Simulation summary

BiSc$_{3}$N$_{4}$ [C2/m], fixed YSc$_{3}$N$_{4}$ cell by DFT (PBE) => theoretical electronic band gap 0.4 eV
ordered Sn$_{0.5}$Ge$_{0.5}$O [P4/nmm] by HSE06@PBE => theoretical electronic band gap 0.9 eV
Na$_{2}$TeCl$_{3}$Br$_{3}$ [R3m] by HSE03 => theoretical electronic band gap 2.6 eV
Al$_{3}$P$_{2}$As [P3m1], ε_[0001] = -3.6%, uniaxial by DFT (PBEsol) => theoretical electronic band gap 1.1 eV
ordered AlP$_{0.75}$As$_{0.25}$ [Amm2] by HSE06@PBE => theoretical electronic band gap 2.1 eV
TiTaGe$_{2}$ [P4/mmm] by DFT (PBE) => theoretical electronic band gap 0.0 eV
MnFeSSe, sheet by WC (remark: doubtful) => theoretical electronic band gap 0.0 eV
HfNbSi [Pnma] by DFT (PBE) => theoretical electronic band gap 0.0 eV
Mg2GaAl3O8 [C2/m] by HSE06@PBE => theoretical electronic band gap 5.5 eV
RuLaBa2O6 [R-3, #148], at p = 5 GPa by PBE0@PBE => theoretical electronic band gap 2.9 eV
ordered Sc$_{0.25}$In$_{0.75}$N [Pm$\bar{3}$m] by PBE0 (remark: doubtful: the step to a band edge, which was taken from another method's bands, may not hold here) => theoretical electronic band gap 1.7 eV
L12 Ni$_{3}$Fe, +1% biaxial strain parallel to (001) by rev-vdW-DF2 => theoretical electronic band gap 0.0 eV